DFT results

## α-cristobalite SiO2(101) with 4.9 single silanols per nm², band of the Si-O stretch of OH bonded to Si (mixed with the bend of OH bonded to Si; motion of the slab's own bonds; the higher in wavenumber of 2 such; 6 modes per cell) at the reacting site before the step O-HfCl3* + Me2NNH2 → O-HfCl2(NHNMe2)* + HCl (earlier: HfCl4 binds at O-H and loses Cl as HCl), 1.6 nm² cell
rev-vdW-DF2 results
remark: such values missed their lab check in r2SCAN+rVV10
harmonic wavenumber (intensity-weighted mean): 918 cm-1